compound	symmetry	system	theory	remark	result
Sr2Mn2O5	Pbam	+1.5% biaxial strain in the (010) plane, other dimensions held	DFT (r2SCAN)	not the ground state; doubtful: the gap is so narrow that the bands may be crossed or inverted	calculated band gap E_g 0.03 eV
rhombohedral ScIn3O6	R3, rhombohedral	+1% axial strain in the [11-20] direction	DFT-PBEsol	-	electron band mass 0.27 m_e
rhombohedral YLu2ScO6	R3, rhombohedral	(11-20) biaxial strain, ε = +0.5%	PET-OMat-S (machine-learned potential)	-	cell volume per atom 14.3 Å³ per atom
trigonal MoSnS3Se	P3m1, trigonal	-	DFT (r2SCAN)	doubtful: it includes the strain energy of another functional's geometry	ΔH_f -0.47 eV per atom